Computed values

compound, system, functional, remark, cross section at the 1st of 3 maxima in the O K-edge NEXAFS spectrum [Mb], maximum cross-section σ_max of O K-edge absorption peak 2 of 3 [Mb], peak absorption cross section σ_peak at the oxygen K edge (3rd peak out of 3) [Mb]
amorphous InGaZnO4, "O atom (neighbours Ga at 1.86 Å (which has 4 O), Zn at 1.97 Å (3 O), In at 2.06 Å (5 O); 2.23 Å from the defect) at an O vacancy (charge 0; the missing O was bonded to 2 Ga and 1 Zn; nearest metals In at 2.1 Å, Zn at 2.1 Å, Ga at 2.2 Å, Ga at 2.9 Å and In at 3.2 Å), 1 eV broadening, energy scale calibrated to ZnO's measured peak", r2SCAN with half a core hole, not checked against measurements; a learned potential made the glass, 0.84, 1.34, 0.38